According to DFT (r2SCAN), GdNiO3 (R-3c, rhombohedral) has a density of states within about 0.4 eV of the Fermi level of 0.115 states/eV per atom, a spin polarisation near the Fermi level of 97.41 %, a shear modulus (Hill average) of 82.16 GPa, a Young's modulus (Hill average) of 216.9 GPa, an elastic constant C11 of 315.4 GPa and an elastic constant C12 of 179.2 GPa.
According to HISS, a neutral Hf-on-Bi antisite defect (HfBi) in Bi2Hf3ZnZr3 (P31m, trigonal) (27-atom cell) has a density of states within about 0.4 eV of the Fermi level of 0.486 states/eV per atom.
At the hybrid DFT (HSE06) level, a neutral In vacancy (VIn) (site 1 of 5) in GaIn5P2Sb4 (Cm, monoclinic) (24-atom cell) shows a density of states within about 0.4 eV of the Fermi level of 0.113 states/eV per atom.
According to rev-vdW-DF2, PtSn3Sr3 (P-1, triclinic) has a density of states within about 0.4 eV of the Fermi level of 0.443 states/eV per atom.